At the PBE0-D3(BJ) level, gaseous TaCl (remark: spin-orbit coupling is treated only roughly; a ground state's spin is unsure) shows an energy of the quintet relative to the triplet of -11.1 kJ/mol and an energy of the broken-symmetry singlet relative to the triplet of 24.2 kJ/mol.